Simulation summary

Formula; Functional; Al-C distance in the transition state (breaking bond) [Å]; Magnitude of the transition state's imaginary frequency (rigid slab) [cm-1]; Net Bader charge on the adsorbate in the transition state [e]; Zero-point correction to the forward barrier [eV]
the reaction Al(CH3)* → Al* + CH3* on Al/Cu-terminated θ-CuAl2(101); rev-vdW-DF2; 2.40; 129; -0.30; -0.02